Simulation summary

Q: What does DFT (PBEsol) give for a neutral N-site vacancy in MoN (space group P63/mmc, hexagonal) (molybdenum-rich, 32 atoms/cell)?
A: The formation energy is 0.43 eV.

Q: What does RPBE give for a (001)-oriented surface of cubic SnO2 (space group Pa-3, cubic) (d_slab = 5.1 Å)?
A: The calculated E_gap is 1.20 eV.
Experimentally, SnO2 (P42/mnm) has a band gap of 3.7 eV (n-type).

Task: estimate the DFT (PBE) result for GaBi (space group P4/nmm).
Answer: volume per atom 27.5 Å³/atom

Q: What does DFT (PBE) give for a (11-20)-oriented surface of MnSb (space group P63/mmc, hexagonal) (d_slab = 4.0 Å)?
A: The electron work function is 4.37 eV.

Q: What does HSE06 hybrid DFT give for a (11-20)-oriented surface of wurtzite HgS (d_slab = 10.4 Å) (remark: doubtful: the cells may differ in a second way, such as a distortion that only some of them made, so their differences needn't come from the stated change)?
A: The conduction band minimum below the vacuum level is 3.98 eV.

Task: estimate the HSE06@PBE result for a (11-20)-oriented surface of ilmenite-type LiTaO3 (space group R-3, rhombohedral) (d_slab = 5.3 Å).
Answer: calculated E_gap 5.83 eV
Measurements on bulk LiTaO3 (R3c) find a band gap of 4.8 eV.

Q: What does DFT (PBEsol) give for Mg2BiSb3O12 (space group Cmm2, orthorhombic)?
A: The K0 is 162 GPa.

Task: estimate the DFT (PBE) result for La2YAl3O9 (space group P-3m1, trigonal).
Answer: density ρ 6.066 g/cm3, mean NN distance 2.040 Å, a-axis length 5.347 Å, lattice parameter c 6.541 Å, average distance from La to its 12 nearest neighbors 2.681 Å and average distance from Y to its 12 nearest neighbors 2.655 Å

Q: What does DFT (PBE) give for Ge at the Si position in Sc4Ir7Si6 (space group Im-3m, cubic) (1 of 12 replaced)?
A: The a-axis length is 8.077 Å, the avg. dopant–NN distance (5 neighbors) is 2.580 Å and the relative change in mean atomic volume is 0.438 %.

Q: What does DFT (PBEsol) give for the (001) surface of RuCoAl (space group Cmcm) (10.6 Å film)?
A: The net magnetization is 0.69 μ_B/atom.

Task: estimate the SevenNet-0+D3(BJ) (machine-learned potential) result for Fe substituting for Mo in WMoS4 (space group P-6m2) (1 in 4).
Answer: ΔE_sub 2.53 eV

Task: estimate the TPSS result for a 2D form of SnSb2Te4.
Answer: ionization potential 4.95 eV

Task: estimate the TPSS result for a (101)-oriented film of HfO2 (approximately 9 Å thick, with Se on the outermost O sites).
Answer: ionization potential 5.88 eV

Task: estimate the DFT (PBE) result for the (001) surface of Mg2ZnSi2 (space group P2/c) (13.3 Å film).
Answer: D(E) averaged from about 0.2 eV below to about 0.2 eV above EF 0.184 states/eV per atom

Task: estimate the PBEsol0 result for P at the C position (site 6 of 6) in GeSi5C6 (space group P3m1, trigonal) (1 of 24 replaced) (remark: doubtful).
Answer: total magnetization of the cell 0.500 μ_B and maximum local spin moment 0.008 μ_B

Q: What does DFT (PBE) give for a (11-20)-oriented surface of PbMgSeTe (space group R3m, rhombohedral) (d_slab = 8.5 Å)?
A: The conduction band minimum below the vacuum level is 3.48 eV.